First-principles data

BTe (R3m) by rev-vdW-DF2 → volume per atom 21.0 Å^3/atom